DFT results

Within HSE06 ΔSCF on r2SCAN+rVV10 geometries, an O atom (in a molecule with no bond to the surface; bonded to C; one of 2 alike) of intact adsorbed CoCp(CO)2 on hydroxylated α-Al2O3(0001) termination with 15.3 μ-OH/nm² (surface coverage 0.73 nm⁻²) (remark: its lab check passed, but had no case like this) is found to have a core-level O 1s binding energy (from the vacuum level of the adsorbate-free surface, calibrated to one measured line) of 538.39 eV and a core-level O 1s binding-energy shift (relative to the substrate's own line) of 4.24 eV.

A surface O atom (bonded to 2 Hf; accepting an H bond from O; 0.9 Å below the adsorbate-free surface's top heavy atom) beside the adsorbed product of the step O-H* + O-HfCl3* → (O)2HfCl2* + HCl (earlier: HfCl4 binds at O-H and loses Cl as HCl) on OH-terminated m-HfO2(001) (7.6 bridging OH nm⁻²) (surface coverage 0.95 nm⁻²) was studied in HSE06 ΔSCF on r2SCAN+rVV10 geometries (remark: its lab check passed, but had no case like this; the product may have lower forms), where its core-level O 1s binding energy (from the vacuum level of the adsorbate-free surface, calibrated to one measured line) equals 534.57 eV and its core-level O 1s binding-energy shift (relative to the substrate's own line) equals -0.74 eV.

A surface O atom (bonded to H and 2 Zr; donating an H bond to O; 0.3 Å below the adsorbate-free surface's top heavy atom) beside intact adsorbed SiMe3(OEt) on OH-terminated m-ZrO2(-111) (4.5 bridging OH nm⁻²) (surface coverage 0.75 nm⁻²) was studied in HSE06 ΔSCF on r2SCAN+rVV10 geometries (remark: its lab check passed, but had no case like this; a bond of the surface opens), where its core-level O 1s binding energy (from the vacuum level of the adsorbate-free surface, calibrated to one measured line) equals 535.51 eV and its core-level O 1s binding-energy shift (relative to the substrate's own line) equals 0.88 eV.

A surface O atom (bonded to Mo of the adsorbate; 4.5 Å above the adsorbate-free surface's top heavy atom) beside reacted MoF6 (split into F5MoO (with O from the slab, on Zn) and F (on Zn)) on bare w-ZnO(10-10) (surface coverage 0.75 nm⁻²) was studied in PBEsol ΔSCF on r2SCAN+rVV10 geometries (remark: its lab check passed, but had no case like this; other products may be lower; less sure, as electrons probably drifted into a level that the hole pulls down), where its core-level O 1s binding energy (from the vacuum level of the adsorbate-free surface, calibrated to one measured line) equals 537.15 eV and its core-level O 1s binding-energy shift (relative to the substrate's own line) equals 1.54 eV.